Computed values

r²SCAN predicts that Y incorporated on the Sc sublattice (site 3 of 4) in Ga<sub>3</sub>Sc<sub>5</sub> in C2/m, no. 12 (on 1 of 20 sublattice sites) has a lattice constant a of 8.070 Å, a lattice constant b of 14.02 Å, a lattice constant c of 5.975 Å, a mean distance from the doped site to its 15 nearest neighbours of 3.382 Å and a change in volume per atom of 1.103 %.